Calculated properties

| Compound | System | Theory | Remark | Density of states within about 0.2 eV of the Fermi level [states/eV per atom] | Spin polarisation near the Fermi level [%] |
|---|---|---|---|---|---|
| Sr2MnO4 | (001) film, about 12 Å thick | PBE | not the ground state; doubtful | 0.072 | 99.97 |